## LiAg$_{3}$Se$_{2}$ (C2/m)
DFT (PBEsol) results
remark: doubtful
density of states N(E) averaged over approximately E$_{F}$ ± 0.4 eV: 0.055 states/eV per atom

## RhLiPb4 (I422)
DFT (r2SCAN) results
density of states N(E) averaged over approximately E$_{F}$ ± 0.4 eV: 0.448 states/eV per atom

## Ge$_{2}$SbGaTe$_{5}$ (P3m1)
DFT (LDA) results
remark: doubtful: the average over energy may be far from the value at the Fermi level itself, and can even change the other way
density of states N(E) averaged over approximately E$_{F}$ ± 0.4 eV: 0.349 states/eV per atom

## fcc Ir (Fm$\bar{3}$m), neutral carbon interstitial defect (C$_{i}$), 27-atom cell
DFT (PBE) results
density of states N(E) averaged over approximately E$_{F}$ ± 0.4 eV: 0.960 states/eV per atom